At the GGA-PBEsol level, diffusion of the pair of substitutional Cl and a vacancy on Al sites along the Σ11 (113)[1-10] symmetric tilt grain boundary in L12 Al3Sc (remark: not checked against measurements) shows an energy of the defect at the boundary minus that of the same defect in bulk Al3Sc of -0.89 eV.
At the r²SCAN level, an O atom (bonded to 3 In and 1 Ga; 3.94 Å from the defect) at interstitial H (charge +1; as a hydroxyl; nearest metals Ga at 2.3 Å, Ga at 2.5 Å, In at 2.7 Å, In at 2.8 Å and Ga at 3.3 Å) in amorphous In-Ga oxide (In:Ga = 1:1) (remark: such values missed their lab check; a learned potential made the glass; includes a lasting rearrangement of the glass) shows a ¹⁷O C_Q of 1.29 MHz and an asymmetry parameter of the nuclear quadrupole interaction of 0.26.